LAK on r²SCAN geometries run on a-In-Ga-O (cation ratio In:Ga = 1:2), O atom (bonded to 1 In and 2 Ga; 2.66 Å from the defect) at an O vacancy (charge 0; the missing O was bonded to 3 Ga; nearest metals Ga at 1.5 Å, In at 2.2 Å, Ga at 2.8 Å, Ga at 2.9 Å and Ga at 3.4 Å) (remark: such values missed their lab check; a learned potential made the glass) finished: C_Q(¹⁷O) = 4.58 MHz
LAK on r²SCAN geometries run on a-InGaZnO (In:Ga:Zn = 1:4:1), O atom (bonded to 2 In and 2 Ga; to 1 In and 2 Ga without the defect; 3.41 Å from the defect) at an O vacancy holding one H (charge -1; as H on metal; the missing O was bonded to 1 In, 2 Ga and 1 Zn; nearest metals Zn at 2.1 Å, In at 2.2 Å, Ga at 2.2 Å, Ga at 2.8 Å and Zn at 3.1 Å) (remark: such values missed their lab check; a learned potential made the glass; it may ionize in a larger cell; metals trap two of the electrons, and in HSE06 such forms are almost never as stable as charge +1) finished: C_Q(¹⁷O) = 3.55 MHz
LAK on r²SCAN geometries run on a-InGaZnO (In:Ga:Zn = 2:3:1), O atom (neighbours Ga at 1.90 Å (which has 4 O), Zn at 2.03 Å (4 O), In at 2.08 Å (4 O), In at 2.41 Å (5 O); 2.58 Å from the defect) at an O vacancy (charge +2; the missing O was bonded to 4 In; nearest metals In at 2.0 Å, In at 2.3 Å, In at 2.3 Å, In at 2.4 Å and Ga at 3.8 Å) (remark: such values missed their lab check; a learned potential made the glass; includes a lasting rearrangement of the glass) finished: C_Q(¹⁷O) = -3.43 MHz, quadrupole asymmetry parameter η = 0.59
HSE06 on r²SCAN geometries run on a-Ga-Zn-O (cation ratio Ga:Zn = 1:1), O atom (bonded to 2 Ga and 2 Zn; 3.82 Å from the defect) at interstitial H (charge +1; as a hydroxyl; nearest metals Ga at 2.4 Å, Zn at 2.6 Å, Ga at 2.7 Å, Zn at 2.9 Å and Ga at 3.1 Å) (remark: such values missed their lab check; a learned potential made the glass) finished: C_Q(¹⁷O) = 2.76 MHz
r2SCAN meta-GGA run on a-Ga-Zn-O (cation ratio Ga:Zn = 5:1), O atom (bonded to 1 Ga and 2 Zn at 1.82 to 1.91 Å), pristine, quenched model 5 (remark: such values missed their lab check; a learned potential made the glass) finished: C_Q(¹⁷O) = 5.00 MHz, quadrupole asymmetry parameter η = 0.56
HSE06 on r²SCAN geometries run on a-In-Ga-O (cation ratio In:Ga = 1:5), O atom (bonded to 1 In and 2 Ga at 1.87 to 2.16 Å) (the higher in coupling of 2 such), pristine, quenched model 7 (remark: such values missed their lab check; a learned potential made the glass) finished: C_Q(¹⁷O) = 5.13 MHz
r2SCAN meta-GGA run on a-Ga-Zn-O (cation ratio Ga:Zn = 2:1), O atom (bonded to 1 Ga and 2 Zn at 1.82 to 2.00 Å), pristine, quenched model 7 (remark: such values missed their lab check; a learned potential made the glass) finished: C_Q(¹⁷O) = -3.68 MHz, quadrupole asymmetry parameter η = 0.71